When the reaction Ni(CH2CHCH2)(Cp)* → Ni(CH2CCH2)(Cp)* + H* on Si-terminated NiSi2(111) precovered with 5.2 I per nm² (slab cell with a surface area of 1.15 nm²) is calculated with rev-vdW-DF2, the C–H distance in the transition state, breaking bond is 1.82 Å, the magnitude of the imaginary frequency at the transition state in the rigid-slab approximation is 597 1/cm, the total net Bader charge of the adsorbed species in the TS geometry is -1.03 e and the ZPVE correction to the forward barrier height is -0.25 eV.
We ran DD-PBE0 on HSE06 geometries on gallium-site strontium in monoclinic Ga2O3 (charge +1, spin 1, on the Ga site with 6 O at a mean 2.00 Å, about Cs symmetry) (remark: a lower, rearranged state exists) and found that its N↑ − N↓ summed over all Ga atoms is -0.03 electrons, its N↑ − N↓ summed over all O atoms is 2.01 electrons and its N↑ − N↓ summed over all Sr atoms is 0.02 electrons.